Calculated properties

- YCa2Te3 [P-3m1]: DFT (r2SCAN) shear modulus μ 25 GPa, modulus of elasticity in tension 65 GPa
- Ca3YCoHf6Ti5O28 [P1]: r2SCAN+rVV10 shear modulus μ 94 GPa, modulus of elasticity in tension 239 GPa
- indium(III) bromide [P-3]: DFT (r2SCAN) shear modulus μ 10 GPa, modulus of elasticity in tension 25 GPa
- jadeite (AlNaSi2O6): DFT (r2SCAN) shear modulus μ 88 GPa, modulus of elasticity in tension 219 GPa; vs experiment: shear modulus = 84 GPa (clinopyroxene)
- MgNiH3 [Pm-3m]: DFT-PBEsol shear modulus μ 45 GPa, modulus of elasticity in tension 119 GPa
- LuLa3SrSi3O13 [P2_1]: DFT (r2SCAN) shear modulus μ 59 GPa, modulus of elasticity in tension 154 GPa
- Sc3Hf6Ir6PdPt2Bi3Sb6 [Imm2]: DFT (r2SCAN) shear modulus μ 65 GPa, modulus of elasticity in tension 170 GPa
- Rh5CsS8 [C2/m]: DFT (r2SCAN) shear modulus μ 37 GPa, modulus of elasticity in tension 96 GPa
- BiSr4SbTe [I2_12_12_1]: r2SCAN+rVV10 shear modulus μ 22 GPa, modulus of elasticity in tension 55 GPa
- Mg17Y2 [R-3m]: DFT (r2SCAN) shear modulus μ 31 GPa, modulus of elasticity in tension 73 GPa
- γ'-molybdenum monocarbide [P6_3/mmc]: DFT (r2SCAN) shear modulus μ 140 GPa, modulus of elasticity in tension 371 GPa
- PbLaCoRuO6 [Pc]: DFT (r2SCAN) shear modulus μ 51 GPa, modulus of elasticity in tension 138 GPa
- barium zinc orthosilicate [Pna2_1]: DFT (r2SCAN) shear modulus μ 36 GPa, modulus of elasticity in tension 94 GPa
- W6ThS8 [R-3]: DFT (r2SCAN) shear modulus μ 60 GPa, modulus of elasticity in tension 153 GPa
- tetragonal yttrium disilicide: DFT-PBEsol shear modulus μ 24 GPa, modulus of elasticity in tension 67 GPa
- Ga2Cd2Ag2Te3Se3 [C2]: DFT (r2SCAN) shear modulus μ 16 GPa, modulus of elasticity in tension 44 GPa
- tungsten trioxide [P6]: r2SCAN+U shear modulus μ 44 GPa, modulus of elasticity in tension 101 GPa
- Al3Tl4Si3O12F [P-43n]: DFT (r2SCAN) shear modulus μ 26 GPa, modulus of elasticity in tension 70 GPa
- Cu2ZnSnSe2S2 [Fmm2]: DFT (r2SCAN) shear modulus μ 29 GPa, modulus of elasticity in tension 77 GPa
- TlLiS2 [I-42d]: r2SCAN+rVV10 shear modulus μ 15 GPa, modulus of elasticity in tension 39 GPa
- SnCa5Si2O8I4 [P1]: DFT (r2SCAN) shear modulus μ 17 GPa, modulus of elasticity in tension 44 GPa
- LiSi3As3 [Pbam]: r2SCAN+rVV10 shear modulus μ 23 GPa, modulus of elasticity in tension 57 GPa
- MnNiCd2O4 [P2/c]: r2SCAN+U shear modulus μ 64 GPa, modulus of elasticity in tension 169 GPa
- Lu3HfPt4Sn4 [I-42m]: DFT (r2SCAN) shear modulus μ 46 GPa, modulus of elasticity in tension 122 GPa
- Sb2P3N7 [C2/c]: DFT (r2SCAN) shear modulus μ 83.2 GPa, modulus of elasticity in tension 204 GPa
- CuSiTe2 [P3m1]: DFT (r2SCAN) shear modulus μ 25 GPa, modulus of elasticity in tension 66 GPa
- VW2B6 [R-3m]: r2SCAN+rVV10 shear modulus μ 260 GPa, modulus of elasticity in tension 614 GPa
- gallium vanadate [C2/m]: r2SCAN+U shear modulus μ 58 GPa, modulus of elasticity in tension 155 GPa
- Cs2MnAlC6N6 [Fm-3m]: r2SCAN+rVV10 shear modulus μ 27 GPa, modulus of elasticity in tension 72 GPa
- KTlSe [P21/m]: r2SCAN+rVV10 shear modulus μ 8 GPa, modulus of elasticity in tension 22 GPa
- CoBe2CuO4 [R-3m]: r2SCAN+U shear modulus μ 106 GPa, modulus of elasticity in tension 273 GPa
- InY3S2 [P6_3/mmc]: DFT (r2SCAN) shear modulus μ 43 GPa, modulus of elasticity in tension 110 GPa